DFT results

r²SCAN+rVV10 with HSE06 band edges gives an As monovacancy in InAl2As3 (Cc) (Wyckoff position 4a (0.14, 0.09, 0.39)) an emission width at 300 K (electron capture at charge 0) of 0.38 eV.